DFT results

TaNb2W4Ru in R-3m by HSE12s → computed band gap 0.00 eV
orthorhombic Ge2N2O in Cmc21, +3.38% [100]/[010] shear strain by r2SCAN meta-GGA → hole mass (harmonic mean over directions) 1.405 m_e, energy relative to the unstrained cell 2.215 meV/atom, shear stress 1.573 GPa